Relaxed structures from a DFT study of interstitial H near the interface of nitrided SiO2 on Si(110)

They can include metastable forms and reference structures, such as a clean host or a free molecule. Learned potentials proposed many of the starting structures, and made any amorphous part.

A periodic cell (H5N8O68Si155, charge +1), relaxed in r2SCAN:
236
Lattice="10.8886 0 0 0 11.5491 0 -0.726 -0.4287 31.4864" pbc="T T T"
Si 1.324 7.763 0.503
Si 2.539 5.638 0.66
Si 7.75 1.766 0.847
Si 7.949 5.509 0.907
Si 6.658 7.485 0.896
Si 2.804 9.527 0.858
Si 1.238 11.338 0.948
Si 6.538 11.335 0.898
Si 2.334 1.881 1.042
Si 7.95 9.441 0.994
Si 6.5 3.688 1.139
Si 1.076 3.86 1.062
Si 10.771 7.607 2.555
Si 9.316 1.771 2.675
Si 3.826 5.704 2.712
Si 9.341 5.708 2.784
Si 5.292 7.534 2.824
Si 5.211 11.423 2.842
Si 10.721 11.406 2.848
Si 3.779 1.765 2.915
Si 10.596 3.746 2.903
Si 3.954 9.471 2.873
Si 9.349 9.486 2.865
Si 5.093 3.728 2.952
Si 7.97 1.8 4.648
Si 1.133 7.583 4.589
Si 6.601 3.734 4.747
Si 2.48 5.663 4.657
Si 7.963 5.673 4.714
Si 2.504 9.485 4.725
Si 6.614 11.433 4.726
Si 2.477 1.786 4.837
Si 1.139 3.721 4.76
Si 6.605 7.571 4.761
Si 7.962 9.494 4.764
Si 1.143 11.412 4.789
Si 10.656 7.579 6.535
Si 9.309 1.804 6.612
Si 3.861 5.649 6.597
Si 9.314 5.645 6.642
Si 3.882 1.801 6.707
Si 5.241 3.729 6.666
Si 10.675 3.725 6.671
Si 5.221 7.573 6.657
Si 3.869 9.499 6.653
Si 9.305 9.503 6.685
Si 5.239 11.424 6.655
Si 10.662 11.422 6.688
Si 1.165 7.576 8.44
Si 2.511 5.641 8.54
Si 1.151 -0.116 8.596
Si 6.578 -0.114 8.597
Si 2.527 1.799 8.63
Si 7.96 1.8 8.558
Si 1.157 3.717 8.577
Si 6.585 3.718 8.586
Si 7.938 5.644 8.562
Si 6.58 7.57 8.584
Si 2.508 9.513 8.579
Si 7.924 9.506 8.59
Si 10.466 7.579 10.175
Si -0.187 -0.12 10.524
Si 5.236 -0.128 10.547
Si 9.325 1.795 10.495
Si -0.184 3.713 10.499
Si 5.235 3.728 10.51
Si 9.278 5.594 10.509
Si 3.873 5.659 10.474
Si 5.235 7.578 10.51
Si 3.872 9.494 10.508
Si 9.269 9.556 10.527
Si 3.878 1.798 10.559
H 0.621 7.638 11.378
Si 7.962 1.79 12.417
Si 1.153 3.708 12.437
Si 6.607 3.716 12.419
Si 2.579 5.595 12.441
Si 6.592 7.585 12.433
Si 1.153 -0.12 12.468
Si 6.6 -0.123 12.487
Si 2.536 1.787 12.497
Si 7.949 5.664 12.462
Si 7.961 9.498 12.494
Si 2.597 9.567 12.488
Si 1.386 7.58 12.773
Si -0.264 3.704 14.303
Si 5.253 3.687 14.333
Si 3.957 5.636 14.345
Si -0.205 -0.118 14.383
Si 9.287 1.771 14.36
Si 9.309 5.641 14.394
Si 5.275 7.599 14.373
Si 9.329 9.527 14.427
Si 3.957 9.552 14.408
Si 5.326 -0.107 14.491
Si 3.886 1.77 14.451
Si -0.236 7.584 14.463
Si 1.115 3.724 16.162
Si 6.602 3.682 16.227
Si 2.505 5.609 16.17
Si 1.082 -0.136 16.349
Si 2.426 1.806 16.326
Si 7.97 1.787 16.32
Si 7.924 5.633 16.316
Si 1.298 7.605 16.256
Si 6.697 7.624 16.253
Si 2.558 9.574 16.282
Si 8.085 9.511 16.44
Si 6.634 -0.165 16.5
Si 3.934 5.633 17.987
Si 5.226 7.561 18.03
Si 5.237 3.712 18.109
Si -0.152 3.771 18.101
Si 9.441 5.699 18.097
Si 9.334 1.872 18.225
Si 0.015 7.498 18.177
Si -0.255 -0.072 18.339
Si 3.75 1.784 18.256
Si 3.803 9.383 18.27
Si 5.093 -0.097 18.364
Si 9.493 9.374 18.406
O 0.966 3.97 19.308
O 6.339 4.019 19.329
H 8.455 1.943 19.425
O 3.207 5.821 19.45
O 5.947 7.46 19.499
O 2.757 8.898 19.462
O 0.737 0.221 19.613
O 9.06 5.944 19.707
N 0.66 7.083 19.781
O 8.629 9.02 19.767
O 5.639 0.411 19.885
N 3.166 1.416 19.91
Si 1.667 1.043 20.645
Si 1.856 8.067 20.557
Si 10.282 6.333 20.751
Si 4.622 1.292 20.854
Si 1.05 3.907 20.938
Si 6.006 4.043 20.929
O 4.957 2.848 21.128
Si 3.447 5.676 21.053
Si 5.916 7.136 21.082
O 0.889 2.332 21.278
N 5.19 5.548 21.347
Si 8.546 8.456 21.3
O 1.107 9.24 21.394
O 2.511 4.415 21.462
O 7.43 7.313 21.54
N -0.234 4.868 21.591
O 7.342 3.564 21.722
N 2.825 7.159 21.708
O 9.843 7.568 21.715
O 2.017 0.108 21.899
O 5.142 8.302 21.904
O 8.294 9.764 22.184
O 4.669 0.65 22.323
O 8.239 0.902 22.339
Si 1.709 10.22 22.527
Si 7.809 2.421 22.808
Si 3.804 8.124 22.802
O 3.074 9.539 23.069
Si 8.039 11.023 23.145
Si 10.008 4.495 23.165
O 9.185 3.088 23.373
O 8.983 5.65 23.639
Si 5.51 0.755 23.707
O 6.478 2.104 23.744
O 0.652 10.427 23.693
O 6.53 11.039 23.746
O 0.489 4.468 24.042
O 4.222 7.551 24.258
O 9.047 10.85 24.386
O 6.749 6.84 24.504
O 4.407 0.673 24.896
Si 8.163 6.163 24.945
Si -0.341 10.621 24.922
Si 5.336 6.962 25.284
Si 0.931 5.184 25.415
O 0.799 6.819 25.374
O 9.053 7.314 25.646
O 4.834 5.498 25.694
O 0.045 0.407 25.754
O 2.395 4.629 25.831
H 7.886 5.046 25.855
O -0.192 9.306 25.861
Si -0.359 7.717 26.134
Si 4.122 -0.086 26.3
O 4.923 10.08 26.28
O -0.243 4.758 26.451
Si 3.832 4.665 26.613
O 5.557 7.716 26.713
O 2.589 11.076 26.708
O 4.636 3.265 26.82
Si -0.448 0.805 27.241
O 8.953 0.163 27.383
Si 5.602 9.167 27.415
O 4.737 0.783 27.508
O -0.459 2.386 27.484
O 7.117 9.693 27.625
O -0.259 7.425 27.725
Si -0.202 3.937 27.825
Si 4.843 2.275 28.086
O 3.578 5.305 28.086
Si 1.875 10.737 28.139
O 0.592 0.146 28.304
Si 8.19 10.656 28.339
O 1.476 9.19 28.393
O 1.249 4.173 28.477
O 9.579 4.543 28.838
O 4.79 9.206 28.848
Si 0.698 7.867 28.944
O 6.203 2.278 28.968
O 9.326 9.705 28.987
O 3.63 2.68 29.059
Si 2.318 5.213 29.109
O 1.781 6.719 29.246
O 2.944 11.047 29.334
O 7.443 -0.023 29.48
O 8.607 2.377 29.781
Si 7.259 1.516 29.96
Si 3.984 9.997 30.027
Si 9.114 3.845 30.216
H 2.714 0.961 30.506
N -0.119 8.008 30.471
Si 9.655 9.321 30.516
Si 3.428 3.088 30.608
N 2.643 4.635 30.695
O 8.042 4.79 30.976
O 3.114 9.05 31.03
O 4.965 10.878 30.959
N 2.626 1.718 31.18
O -0.512 3.557 31.159
H 5.047 7.09 31.183
O 8.265 8.913 31.212
O -0.587 10.642 31.219
O 4.877 3.339 31.259

A periodic cell (H5N8O68Si155, charge +1), relaxed in r2SCAN:
236
Lattice="10.8886 0 0 0 11.5491 0 -0.726 -0.4287 31.4864" pbc="T T T"
Si 1.328 7.768 0.51
Si 2.542 5.643 0.659
Si 7.752 1.77 0.844
Si 7.959 5.513 0.913
Si 6.667 7.489 0.897
Si 2.81 9.53 0.857
Si 1.247 11.343 0.949
Si 6.542 11.337 0.899
Si 2.346 1.886 1.044
Si 7.956 9.447 1
Si 6.506 3.696 1.139
Si 1.083 3.862 1.061
Si 10.78 7.612 2.574
Si 9.322 1.775 2.672
Si 3.831 5.71 2.71
Si 9.35 5.713 2.791
Si 5.3 7.537 2.823
Si 5.218 11.425 2.844
Si 10.729 11.411 2.848
Si 3.789 1.77 2.918
Si 10.603 3.749 2.902
Si 3.961 9.473 2.871
Si 9.357 9.491 2.871
Si 5.101 3.734 2.954
Si 7.976 1.804 4.645
Si 1.136 7.586 4.62
Si 6.611 3.741 4.748
Si 2.485 5.669 4.655
Si 7.975 5.679 4.722
Si 2.512 9.487 4.723
Si 6.624 11.435 4.728
Si 2.486 1.791 4.838
Si 1.146 3.724 4.76
Si 6.612 7.575 4.761
Si 7.973 9.495 4.772
Si 1.152 11.415 4.789
Si 9.319 1.804 6.605
Si 3.868 5.655 6.591
Si 10.677 7.582 6.59
Si 3.878 9.504 6.646
Si 3.894 1.806 6.708
Si 5.252 3.737 6.668
Si 10.678 3.73 6.668
Si 9.325 5.655 6.653
Si 5.23 7.577 6.657
Si 9.314 9.5 6.695
Si 5.247 11.427 6.655
Si 10.668 11.421 6.685
Si 7.965 1.797 8.545
Si 2.505 5.649 8.524
Si 1.16 7.587 8.525
Si 1.153 -0.116 8.595
Si 2.526 1.8 8.622
Si 1.159 3.719 8.574
Si 6.616 3.727 8.576
Si 7.968 5.658 8.585
Si 6.592 7.574 8.582
Si 2.514 9.513 8.565
Si 7.94 9.505 8.603
Si 6.59 11.429 8.594
Si 3.918 5.643 10.411
Si 10.64 7.599 10.435
Si -0.204 -0.115 10.514
Si 5.242 -0.128 10.538
Si 3.881 1.792 10.545
Si 9.319 1.802 10.483
Si -0.199 3.725 10.484
Si 5.263 3.704 10.492
Si 9.318 5.648 10.524
Si 5.241 7.59 10.505
Si 3.869 9.503 10.488
Si 9.292 9.532 10.53
Si 7.959 1.791 12.409
Si 1.131 3.64 12.42
Si 6.61 3.716 12.414
Si 2.747 5.334 12.402
Si 7.948 5.663 12.446
Si 6.599 7.591 12.423
Si 0.921 7.902 12.441
Si 2.557 9.57 12.442
Si 1.137 -0.108 12.451
Si 6.59 -0.118 12.482
Si 2.547 1.761 12.49
Si 7.956 9.514 12.481
H 1.777 6.574 12.588
Si -0.271 3.723 14.302
Si 5.263 3.665 14.333
Si 5.267 7.604 14.35
Si -0.217 -0.109 14.377
Si 9.28 1.783 14.352
Si 3.978 5.622 14.364
Si 9.296 5.664 14.379
Si -0.277 7.628 14.443
Si 3.909 9.53 14.376
Si 9.281 9.557 14.44
Si 5.297 -0.13 14.473
Si 3.878 1.761 14.452
Si 1.105 3.726 16.157
Si 6.602 3.68 16.229
Si 2.482 5.617 16.155
Si 1.275 7.616 16.22
Si 6.68 7.628 16.239
Si 1.069 -0.132 16.341
Si 2.413 1.808 16.322
Si 7.959 1.781 16.311
Si 7.915 5.639 16.304
Si 2.542 9.575 16.269
Si 6.601 -0.162 16.491
Si 8.053 9.525 16.451
Si 3.919 5.641 17.972
Si 5.214 7.566 18.02
Si 5.222 3.717 18.1
Si -0.168 3.775 18.092
Si 9.426 5.706 18.088
Si 9.322 1.871 18.216
Si 0.002 7.502 18.155
Si -0.266 -0.07 18.333
Si 3.732 1.791 18.254
Si 3.79 9.387 18.257
Si 5.071 -0.09 18.359
Si 9.479 9.378 18.4
O 0.95 3.973 19.3
O 6.322 4.027 19.319
H 8.441 1.945 19.416
O 3.194 5.823 19.436
O 2.742 8.903 19.446
O 5.941 7.461 19.485
O 0.724 0.226 19.608
O 9.048 5.949 19.698
N 0.648 7.09 19.764
O 8.62 9.025 19.763
O 5.62 0.414 19.88
N 3.15 1.424 19.909
Si 1.843 8.072 20.543
Si 1.651 1.049 20.643
Si 10.271 6.339 20.739
Si 4.607 1.297 20.851
Si 1.037 3.913 20.93
Si 5.994 4.049 20.921
Si 3.435 5.681 21.04
O 4.946 2.854 21.121
Si 5.907 7.142 21.069
O 0.873 2.339 21.273
N 5.179 5.554 21.336
Si 8.537 8.462 21.295
O 2.5 4.419 21.45
O 1.095 9.246 21.381
O 7.418 7.321 21.533
N -0.243 4.877 21.583
O 7.332 3.57 21.711
N 2.813 7.164 21.694
O 9.834 7.573 21.705
O 1.998 0.114 21.897
O 5.129 8.309 21.886
O 8.288 9.77 22.181
O 4.656 0.658 22.321
O 8.233 0.909 22.333
Si 1.695 10.222 22.52
Si 7.8 2.429 22.799
Si 3.794 8.129 22.788
O 3.063 9.543 23.056
Si 8.032 11.03 23.14
Si 10.001 4.505 23.159
O 9.176 3.099 23.364
O 8.976 5.66 23.633
Si 5.501 0.762 23.701
O 6.469 2.111 23.734
O 0.639 10.419 23.687
O 6.522 11.047 23.737
O 0.481 4.478 24.036
O 4.217 7.558 24.243
O 9.039 10.858 24.382
O 6.743 6.847 24.498
O 4.401 0.679 24.894
Si 8.154 6.167 24.941
Si -0.35 10.622 24.919
Si 5.328 6.969 25.275
Si 0.925 5.188 25.413
O 0.791 6.823 25.376
O 0.044 0.407 25.749
O 4.824 5.506 25.684
O 9.044 7.311 25.652
O 2.389 4.632 25.825
H 7.874 5.045 25.844
O -0.205 9.307 25.86
Si -0.368 7.719 26.137
Si 4.122 -0.08 26.299
O 4.933 10.093 26.277
O -0.247 4.757 26.449
Si 3.827 4.672 26.607
O 5.548 7.724 26.704
O 2.591 11.072 26.707
O 4.635 3.275 26.816
Si -0.447 0.805 27.238
O 8.954 0.161 27.38
Si 5.604 9.172 27.412
O 4.732 0.793 27.506
O -0.46 2.386 27.481
O 7.122 9.688 27.626
O -0.265 7.43 27.729
Si -0.201 3.937 27.824
Si 4.844 2.285 28.084
O 3.574 5.313 28.079
Si 1.877 10.737 28.139
O 0.595 0.148 28.3
Si 8.191 10.657 28.339
O 1.475 9.192 28.393
O 1.252 4.172 28.472
O 9.584 4.544 28.839
O 4.791 9.211 28.843
Si 0.695 7.87 28.946
O 6.205 2.284 28.963
O 9.329 9.711 28.991
O 3.634 2.691 29.059
Si 2.316 5.215 29.107
O 1.775 6.719 29.244
O 2.946 11.049 29.334
O 7.44 -0.019 29.475
O 8.608 2.379 29.78
Si 7.259 1.52 29.957
Si 3.987 9.999 30.026
Si 9.121 3.845 30.218
H 2.724 0.968 30.507
N -0.117 8.013 30.477
Si 9.661 9.329 30.52
Si 3.434 3.097 30.609
N 2.644 4.64 30.692
O 8.055 4.792 30.983
O 3.117 9.049 31.026
O 4.969 10.877 30.96
N 2.638 1.723 31.183
O -0.503 3.55 31.156
H 5.059 7.095 31.182
O 8.271 8.924 31.218
O -0.577 10.65 31.219
O 4.883 3.353 31.259

A periodic cell (H5N8O68Si155, charge +1), relaxed in r2SCAN:
236
Lattice="10.8886 0 0 0 11.5491 0 -0.726 -0.4287 31.4864" pbc="T T T"
Si 1.33 7.768 0.515
Si 2.543 5.642 0.667
Si 7.753 1.77 0.854
Si 7.958 5.513 0.924
Si 6.667 7.489 0.911
Si 2.812 9.53 0.866
Si 6.543 11.338 0.909
Si 7.957 9.447 1.011
Si 1.248 11.342 0.958
Si 2.345 1.886 1.052
Si 1.083 3.863 1.072
Si 6.507 3.695 1.151
Si 10.781 7.611 2.581
Si 9.325 1.771 2.679
Si 3.831 5.71 2.72
Si 9.351 5.712 2.803
Si 5.299 7.538 2.837
Si 3.786 1.771 2.928
Si 10.603 3.747 2.913
Si 3.962 9.475 2.881
Si 9.357 9.491 2.883
Si 5.216 11.429 2.852
Si 10.732 11.409 2.858
Si 5.102 3.734 2.966
Si 1.143 7.593 4.625
Si 7.986 1.798 4.654
Si 2.477 5.662 4.662
Si 7.979 5.679 4.736
Si 2.513 9.494 4.734
Si 6.616 11.441 4.737
Si 1.146 3.717 4.771
Si 6.625 3.732 4.751
Si 6.611 7.574 4.775
Si 7.96 9.503 4.775
Si 1.149 11.418 4.803
Si 2.491 1.787 4.853
Si 9.311 1.81 6.627
Si 3.919 5.636 6.554
Si 10.627 7.601 6.553
Si 3.895 1.795 6.724
Si 5.284 3.707 6.678
Si 10.682 3.732 6.678
Si 9.314 5.649 6.68
Si 5.242 7.583 6.683
Si 3.876 9.501 6.655
Si 9.282 9.53 6.707
Si 5.256 11.42 6.677
Si 10.668 11.431 6.701
Si 1.135 -0.099 8.625
Si 7.965 1.799 8.575
Si 1.131 3.652 8.606
Si 6.611 3.727 8.613
Si 2.751 5.329 8.559
Si 7.962 5.658 8.611
Si 6.596 7.575 8.61
Si 0.919 7.901 8.559
Si 7.945 9.506 8.643
Si 2.545 9.573 8.597
Si 6.59 11.429 8.624
Si 2.545 1.778 8.652
H 1.816 6.602 8.678
Si 9.32 1.809 10.513
Si -0.198 3.733 10.539
Si 5.277 3.692 10.547
Si 9.318 5.657 10.539
Si 5.239 7.582 10.523
Si 3.867 9.498 10.546
Si -0.205 -0.109 10.558
Si 5.242 -0.133 10.569
Si 3.883 1.789 10.59
Si 3.932 5.62 10.559
Si 10.626 7.621 10.576
Si 9.279 9.546 10.587
Si 7.964 1.786 12.444
Si 2.504 5.651 12.433
Si 1.154 -0.117 12.481
Si 6.586 -0.115 12.517
Si 2.529 1.79 12.519
Si 1.158 3.713 12.454
Si 6.624 3.713 12.458
Si 7.955 5.665 12.473
Si 1.159 7.593 12.464
Si 6.592 7.589 12.45
Si 2.522 9.517 12.474
Si 7.943 9.516 12.526
Si -0.276 3.715 14.312
Si 5.222 3.708 14.337
Si 3.913 5.658 14.323
Si -0.213 -0.124 14.394
Si 9.29 1.77 14.378
Si 9.309 5.663 14.406
Si -0.209 7.587 14.401
Si 5.252 7.603 14.375
Si 3.909 9.538 14.383
Si 9.327 9.513 14.442
Si 5.285 -0.118 14.497
Si 3.875 1.778 14.468
Si 1.103 3.733 16.17
Si 6.582 3.694 16.225
Si 2.489 5.62 16.171
Si 1.271 7.609 16.236
Si 2.408 1.812 16.336
Si 7.945 1.79 16.318
Si 7.911 5.641 16.318
Si 6.681 7.63 16.251
Si 2.544 9.567 16.281
Si 1.075 -0.137 16.357
Si 8.073 9.513 16.447
Si 6.614 -0.168 16.498
Si 3.923 5.639 17.985
Si 5.218 7.565 18.033
Si 5.224 3.717 18.112
Si -0.171 3.776 18.103
Si 9.423 5.706 18.102
Si 9.315 1.875 18.222
Si 0 7.503 18.168
Si -0.27 -0.068 18.341
Si 3.738 1.788 18.261
Si 3.792 9.384 18.269
Si 5.078 -0.096 18.368
Si 9.478 9.377 18.412
O 0.948 3.97 19.312
O 6.327 4.021 19.331
H 8.44 1.945 19.427
O 3.195 5.827 19.449
O 5.945 7.461 19.5
O 2.745 8.904 19.462
O 0.717 0.234 19.619
O 9.046 5.948 19.714
N 0.648 7.088 19.777
O 8.617 9.028 19.777
O 5.624 0.412 19.89
N 3.153 1.421 19.916
Si 1.844 8.07 20.553
Si 1.652 1.049 20.65
Si 10.272 6.339 20.75
Si 4.609 1.294 20.858
Si 1.039 3.912 20.94
Si 5.996 4.046 20.93
O 4.949 2.85 21.135
Si 3.437 5.681 21.051
Si 5.909 7.14 21.081
O 0.879 2.339 21.289
N 5.181 5.552 21.348
Si 8.538 8.461 21.307
O 1.096 9.242 21.395
O 2.502 4.42 21.462
O 7.419 7.32 21.55
N -0.241 4.877 21.596
O 7.333 3.57 21.725
N 2.814 7.163 21.707
O 9.835 7.572 21.719
O 2 0.113 21.905
O 5.132 8.306 21.902
O 8.291 9.767 22.198
O 4.658 0.655 22.33
O 8.233 0.908 22.346
Si 1.698 10.222 22.528
Si 7.801 2.428 22.81
Si 3.794 8.128 22.799
O 3.065 9.542 23.07
Si 10.002 4.502 23.168
Si 8.034 11.029 23.152
O 9.176 3.097 23.378
O 8.98 5.659 23.648
Si 5.503 0.762 23.709
O 6.47 2.111 23.747
O 0.644 10.422 23.699
O 6.524 11.046 23.753
O 0.481 4.473 24.05
O 4.216 7.558 24.257
O 9.04 10.861 24.396
O 6.745 6.848 24.51
O 4.403 0.681 24.904
Si -0.348 10.623 24.927
Si 8.156 6.167 24.951
Si 5.329 6.97 25.284
Si 0.925 5.188 25.421
O 0.792 6.823 25.386
O 4.827 5.507 25.697
O 9.045 7.313 25.665
O 0.046 0.407 25.762
O 2.389 4.633 25.84
H 7.876 5.048 25.858
O -0.203 9.309 25.872
Si -0.366 7.721 26.145
Si 4.124 -0.079 26.306
O 4.931 10.092 26.288
O -0.245 4.76 26.463
Si 3.828 4.672 26.616
O 5.549 7.723 26.716
O 2.592 11.076 26.72
O 4.634 3.274 26.827
Si -0.446 0.805 27.249
O 8.954 0.164 27.395
Si 5.604 9.171 27.42
O 4.735 0.791 27.517
O -0.459 2.386 27.496
O 7.12 9.691 27.638
O -0.262 7.431 27.738
Si -0.201 3.938 27.834
Si 4.845 2.283 28.092
O 3.575 5.311 28.092
Si 1.878 10.739 28.149
O 0.594 0.148 28.314
Si 8.191 10.658 28.349
O 1.479 9.193 28.408
O 1.25 4.172 28.49
O 9.583 4.545 28.85
O 4.792 9.211 28.854
O 6.205 2.285 28.974
Si 0.698 7.87 28.954
O 9.327 9.71 29.003
O 3.636 2.688 29.071
Si 2.317 5.216 29.116
O 1.777 6.719 29.26
O 2.946 11.051 29.348
O 7.442 -0.02 29.489
O 8.608 2.38 29.796
Si 7.26 1.52 29.966
Si 3.988 10 30.035
Si 9.119 3.847 30.228
H 2.725 0.967 30.518
N -0.116 8.013 30.486
Si 9.66 9.328 30.53
Si 3.436 3.096 30.618
N 2.647 4.64 30.704
O 8.053 4.794 30.994
O 3.121 9.05 31.039
O 4.97 10.877 30.97
N 2.64 1.722 31.195
O -0.506 3.557 31.171
H 5.056 7.094 31.198
O 8.273 8.919 31.231
O -0.579 10.648 31.232
O 4.884 3.352 31.272

A periodic cell (H5N8O68Si155, charge +1), relaxed in r2SCAN:
236
Lattice="10.8886 0 0 0 11.5491 0 -0.726 -0.4287 31.4864" pbc="T T T"
Si 1.331 7.769 0.51
Si 2.545 5.644 0.659
Si 7.756 1.771 0.844
Si 7.962 5.514 0.912
Si 6.67 7.49 0.898
Si 2.814 9.531 0.858
Si 1.25 11.344 0.949
Si 6.546 11.338 0.899
Si 2.349 1.887 1.044
Si 7.959 9.448 1.001
Si 6.509 3.696 1.138
Si 1.086 3.863 1.062
Si 10.783 7.612 2.575
Si 9.325 1.776 2.672
Si 3.834 5.711 2.71
Si 9.353 5.713 2.791
Si 5.303 7.538 2.823
Si 5.222 11.426 2.845
Si 10.731 11.411 2.848
Si 3.792 1.77 2.918
Si 10.606 3.749 2.903
Si 3.964 9.474 2.872
Si 9.36 9.491 2.872
Si 5.104 3.735 2.953
Si 7.979 1.804 4.645
Si 1.139 7.586 4.621
Si 6.614 3.741 4.748
Si 2.49 5.67 4.655
Si 7.978 5.68 4.721
Si 2.514 9.488 4.723
Si 6.627 11.435 4.728
Si 2.489 1.79 4.839
Si 1.151 3.726 4.76
Si 6.616 7.576 4.761
Si 7.976 9.495 4.773
Si 1.154 11.416 4.789
Si 9.323 1.812 6.604
Si 3.872 5.653 6.591
Si 10.681 7.584 6.59
Si 3.88 9.502 6.646
Si 3.897 1.805 6.709
Si 5.253 3.735 6.665
Si 10.685 3.733 6.669
Si 9.328 5.656 6.652
Si 5.233 7.577 6.657
Si 9.317 9.5 6.697
Si 5.253 11.425 6.658
Si 10.668 11.424 6.685
Si 7.968 1.81 8.544
Si 2.52 5.648 8.528
Si 1.165 7.574 8.525
Si 1.157 -0.111 8.591
Si 6.615 -0.116 8.586
Si 2.529 1.806 8.622
Si 1.162 3.724 8.577
Si 6.599 3.73 8.583
Si 7.957 5.652 8.574
Si 6.593 7.574 8.583
Si 2.508 9.513 8.562
Si 7.957 9.498 8.614
Si 10.645 7.571 10.434
Si 3.924 9.524 10.445
Si -0.202 -0.122 10.506
Si 5.272 -0.093 10.53
Si 3.884 1.81 10.546
Si 9.322 1.799 10.482
Si -0.197 3.717 10.489
Si 5.242 3.736 10.5
Si 9.303 5.628 10.51
Si 3.869 5.656 10.459
Si 5.241 7.573 10.507
Si 9.312 9.512 10.545
Si 7.964 1.8 12.41
Si 1.139 3.688 12.422
Si 6.599 3.72 12.413
Si 2.54 5.58 12.403
Si 7.947 5.657 12.447
Si 0.923 7.266 12.436
Si 6.6 7.59 12.424
Si 2.759 9.833 12.441
Si 1.123 -0.061 12.453
Si 6.609 -0.113 12.485
Si 2.55 1.803 12.492
Si 7.963 9.507 12.48
H 1.926 8.489 12.6
Si -0.272 3.703 14.298
Si 5.229 3.718 14.316
Si 3.912 5.663 14.315
Si 5.265 7.604 14.348
Si -0.214 -0.127 14.386
Si 9.283 1.768 14.354
Si 9.269 5.623 14.403
Si -0.268 7.554 14.439
Si 9.316 9.513 14.414
Si 3.98 9.58 14.42
Si 5.342 -0.076 14.493
Si 3.883 1.788 14.453
Si 1.105 3.73 16.155
Si 6.574 3.686 16.216
Si 2.492 5.615 16.16
Si 1.279 7.603 16.219
Si 6.68 7.63 16.237
Si 1.075 -0.128 16.345
Si 2.417 1.814 16.322
Si 7.962 1.8 16.312
Si 7.895 5.63 16.323
Si 2.538 9.575 16.264
Si 8.079 9.512 16.431
Si 6.639 -0.156 16.503
Si 3.924 5.639 17.976
Si 5.217 7.565 18.02
Si 5.22 3.713 18.104
Si -0.161 3.781 18.093
Si 9.427 5.708 18.089
Si 9.325 1.884 18.217
Si 0.006 7.507 18.156
Si -0.268 -0.064 18.332
Si 3.738 1.787 18.253
Si 3.793 9.385 18.253
Si 5.082 -0.093 18.357
Si 9.483 9.379 18.397
O 0.958 3.98 19.299
O 6.328 4.021 19.318
H 8.445 1.951 19.418
O 3.197 5.83 19.438
O 2.745 8.906 19.444
O 5.944 7.466 19.486
O 0.721 0.231 19.608
O 9.052 5.951 19.7
N 0.652 7.091 19.764
O 8.621 9.028 19.759
O 5.625 0.41 19.88
N 3.154 1.417 19.906
Si 1.848 8.074 20.542
Si 1.654 1.049 20.641
Si 10.276 6.342 20.739
Si 4.611 1.294 20.85
Si 1.043 3.917 20.929
Si 5.998 4.047 20.919
Si 3.44 5.684 21.041
O 4.949 2.851 21.119
Si 5.912 7.142 21.069
O 0.88 2.342 21.271
N 5.184 5.553 21.333
Si 8.54 8.464 21.292
O 1.101 9.247 21.381
O 2.506 4.422 21.451
O 7.424 7.321 21.531
N -0.238 4.88 21.583
O 7.335 3.569 21.711
N 2.818 7.167 21.694
O 9.838 7.577 21.703
O 1.999 0.117 21.898
O 5.135 8.308 21.889
O 8.291 9.772 22.178
O 4.66 0.656 22.32
O 8.237 0.91 22.333
Si 1.699 10.223 22.52
Si 7.804 2.429 22.799
Si 3.799 8.132 22.789
O 3.069 9.546 23.055
Si 8.036 11.031 23.139
Si 10.004 4.506 23.158
O 9.179 3.1 23.363
O 8.98 5.662 23.631
Si 5.505 0.762 23.701
O 6.473 2.112 23.734
O 0.644 10.417 23.689
O 6.526 11.047 23.737
O 0.484 4.479 24.036
O 4.22 7.56 24.245
O 9.043 10.857 24.38
O 6.746 6.848 24.497
O 4.405 0.679 24.893
Si 8.157 6.168 24.939
Si -0.346 10.621 24.919
Si 5.331 6.97 25.276
Si 0.928 5.189 25.413
O 0.794 6.824 25.376
O 0.047 0.407 25.748
O 4.828 5.507 25.684
O 9.047 7.312 25.652
O 2.392 4.633 25.825
H 7.878 5.045 25.842
O -0.203 9.308 25.861
Si -0.365 7.719 26.138
Si 4.126 -0.08 26.298
O 4.937 10.093 26.278
O -0.244 4.758 26.449
Si 3.83 4.673 26.607
O 5.552 7.724 26.704
O 2.595 11.072 26.707
O 4.638 3.275 26.816
Si -0.444 0.805 27.237
O 8.958 0.162 27.38
Si 5.608 9.172 27.412
O 4.735 0.794 27.506
O -0.456 2.387 27.48
O 7.125 9.689 27.626
O -0.263 7.43 27.729
Si -0.197 3.938 27.824
Si 4.847 2.285 28.083
O 3.577 5.313 28.079
Si 1.88 10.738 28.139
O 0.598 0.149 28.3
Si 8.195 10.658 28.339
O 1.478 9.192 28.393
O 1.255 4.173 28.472
O 9.587 4.545 28.839
O 4.794 9.211 28.843
Si 0.698 7.87 28.946
O 6.208 2.285 28.962
O 9.332 9.712 28.991
O 3.637 2.692 29.059
Si 2.32 5.216 29.107
O 1.778 6.719 29.244
O 2.949 11.049 29.334
O 7.444 -0.018 29.475
O 8.611 2.38 29.78
Si 7.262 1.521 29.957
Si 3.99 9.999 30.026
Si 9.124 3.846 30.218
H 2.728 0.968 30.508
N -0.114 8.014 30.477
Si 9.664 9.33 30.521
Si 3.438 3.098 30.608
N 2.648 4.641 30.692
O 8.057 4.793 30.982
O 3.12 9.05 31.027
O 4.973 10.877 30.96
N 2.642 1.724 31.183
O -0.5 3.551 31.157
H 5.062 7.096 31.183
O 8.274 8.925 31.219
O -0.573 10.651 31.219
O 4.887 3.354 31.258
